DFT results

1. a 2-atom Mn cluster on bare monoclinic HfO2(-111), lowest form found, unreacted with the surface: r²SCAN+rVV10 (remark: this method missed its lab check) cluster binding energy per atom with respect to atoms in vacuum (> 0 if bound) 1.82 eV
2. Ni ad-cluster of 5 atoms on a freestanding MoS$_{2}$ sheet one layer thick, lacking one in 16 of its top S atoms, lowest-energy isomer identified, without surface reaction: rev-vdW-DF2 (remark: the same calculation in r2SCAN+rVV10 missed its lab check; rests on an intact structure that is metastable against reacting with the surface; the program warned about an electronic state) cluster binding energy per atom with respect to atoms in vacuum (> 0 if bound) 3.79 eV
3. cluster of 2 rhodium atoms on the (100) face of silicon (2×1 reconstruction), with one OH and one H coadsorbed on every dimer and all OH lined up on one side of the row, lowest-energy structure found, surface reactions included: HSE06+D3(BJ)//r²SCAN+rVV10 (remark: the same calculation in r2SCAN+rVV10 missed its lab check; an atom lies within the surface; it reacts with the surface, and a lower structure may well be missing) cluster binding energy per atom with respect to atoms in vacuum (> 0 if bound) 4.73 eV
4. 2-atom Nb cluster on a single sheet of h-BN, lowest-energy isomer identified, without surface reaction: rev-vdW-DF2 (remark: the same calculation in r2SCAN+rVV10 missed its lab check; the program warned about an electronic state) cluster binding energy per atom with respect to atoms in vacuum (> 0 if bound) 3.22 eV